We ran vdW-DF-C09 on a (010)-oriented surface of BaYCuSe$_{3}$ [P2$_{1}$/m, no. 11] (8.2 Å film) and found that its valence band maximum below the vacuum level is 4.5 eV.
When an ultrathin sheet of HfSSe [C2/m, no. 12] (2 layers) is calculated with mTASK, the valence band maximum below the vacuum level is 6.2 eV.
We ran r²SCAN+D3(BJ) on an ultrathin sheet of VTe$_{2}$H [R3m, no. 160] (3 layers) and found that its valence band maximum below the vacuum level is 5.1 eV.
We ran r²SCAN on a (110)-oriented surface of Hg$_{2}$SeTe [Pmn2$_{1}$, no. 31] (12.0 Å film) and found that its valence band maximum below the vacuum level is 5.6 eV.
When a (11$\bar{2}$0) slab of PbSnTe$_{2}$ (about 9 Å thick ({110} on the underlying cubic axes), with S for the outermost Te) is calculated with N12, the valence band maximum below the vacuum level is 4.2 eV.
When the (010) surface of YMoN3 [Pmc21] (11.8 Å film) is calculated with mTASK, the valence band maximum below the vacuum level is 4.7 eV.
We ran HISS on the (111) surface of Cs2CeCl6 [Fm-3m] (6.1 Å film) and found that its valence band maximum below the vacuum level is 8.5 eV.
When the (010) surface of Al5PAsSb3 [Imm2] (4.2 Å film) is calculated with GGA-PBEsol, the valence band maximum below the vacuum level is 4.9 eV.
We ran r²SCAN+D3(BJ)-ATM on a (010)-oriented surface of Ca$_{2}$LaTaO$_{6}$ [C2/m, no. 12] (5.9 Å film) and found that its valence band maximum below the vacuum level is 5.3 eV.
We ran vdW-DF2 on a (11$\bar{2}$0)-oriented surface of InAlPSb [P3m1, no. 156] (4.2 Å film) and found that its valence band maximum below the vacuum level is 5.3 eV.
We ran r²SCAN+D3(BJ) on an ultrathin sheet of WMoS$_{2}$Se$_{2}$ [P2/m, no. 10] (3 layers) (remark: doubtful) and found that its valence band maximum below the vacuum level is 5.5 eV.
When the (100) surface of Ba2Bi2S5 [C2/m] (11.8 Å film) is calculated with SOGGA, the valence band maximum below the vacuum level is 3.8 eV.
We ran HSE06+D3 on an ultrathin sheet of PoHgSe$_{2}$ [C2/m, no. 12] (3 layers) and found that its valence band maximum below the vacuum level is 5.3 eV.
We ran r²SCAN on a (001)-oriented surface of MgSnGe$_{2}$O$_{6}$ [C2/c, no. 15] (8.0 Å film) and found that its valence band maximum below the vacuum level is 6.5 eV.
We ran GGA-PBEsol on the (010) surface of MnSbS2Cl [Pnma] (3.8 Å film) (remark: not the ground state) and found that its valence band maximum below the vacuum level is 5.4 eV.
We ran r²SCAN+rVV10 on the (010) surface of CsNa2H2F [Immm] (6.9 Å film) and found that its valence band maximum below the vacuum level is 4.3 eV.
When a (001)-oriented surface of PbF$_{3}$ [Fm$\bar{3}$m, no. 225] (13.5 Å film) is calculated with LDA, the valence band maximum below the vacuum level is 8.7 eV.
When a (100)-oriented surface of Cd$_{5}$S$_{2}$Se$_{3}$ [Imm2, no. 44] (6.3 Å film) is calculated with LDA, the valence band maximum below the vacuum level is 6.0 eV.
We ran MS2 on an ultrathin sheet of WMoSe$_{2}$Te$_{2}$ [Cm, no. 8] (2 layers) and found that its valence band maximum below the vacuum level is 5.0 eV.
When the (11-20) surface of Ca2AgAuAs2 [P-6m2] (4.4 Å film) is calculated with LDA, the valence band maximum below the vacuum level is 4.1 eV.
When a (001)-oriented surface of SrI2-type EuI$_{2}$ (8.1 Å film) is calculated with HSEsol, the valence band maximum below the vacuum level is 4.8 eV.
We ran GGA-PBEsol on I substituting for Br in a sheet of C3NH5Br (16.7% I) (remark: doubtful) and found that its valence band maximum below the vacuum level is 6.5 eV.
When a (010)-oriented surface of Mg$_{2}$AgInSe$_{4}$ [Cm, no. 8] (8.5 Å film) is calculated with HSE, the valence band maximum below the vacuum level is 6.2 eV.
We ran HSE06+D3 on an ultrathin sheet of ScBi$_{2}$SbSe$_{6}$ [Cm, no. 8] (2 layers) (remark: doubtful) and found that its valence band maximum below the vacuum level is 6.1 eV.
When a (100)-oriented surface of CaHOF [Pmn2$_{1}$, no. 31] (8.8 Å film) is calculated with HSE, the valence band maximum below the vacuum level is 6.6 eV.
We ran LDA on an ultrathin sheet of BiSb$_{2}$GaSe$_{6}$ [Cm, no. 8] (3 layers) (remark: doubtful) and found that its valence band maximum below the vacuum level is 5.7 eV.
When the (100) surface of RbNa2AuO2 [Pnnm] (11.2 Å film) is calculated with HSE, the valence band maximum below the vacuum level is 4.0 eV.
We ran optB86b-vdW on a (11-20) film of HfTe (about 7 Å thick, with Se for the outermost Te) and found that its valence band maximum below the vacuum level is 3.8 eV.
When a (10$\bar{1}$0)-oriented surface of NiPbF$_{6}$ [R$\bar{3}$, no. 148] (6.0 Å film) is calculated with HISS, the valence band maximum below the vacuum level is 10.8 eV.
When a (100)-oriented surface of Pb$_{4}$Se$_{3}$Te [P2$_{1}$/m, no. 11] (10.1 Å film) is calculated with vdW-DF3-opt2 (remark: doubtful: the cells may differ in a second way, such as a distortion that only some of them made, so their differences needn't come from the stated change), the valence band maximum below the vacuum level is 4.8 eV.
When a (110)-oriented surface of Rb$_{2}$KCoH$_{6}$ [Fm$\bar{3}$m, no. 225] (5.9 Å film) is calculated with r²SCAN, the valence band maximum below the vacuum level is 2.5 eV.
We ran LDA on the (11-20) surface of InBiTe2 [R3m] (13.1 Å film) and found that its valence band maximum below the vacuum level is 4.8 eV.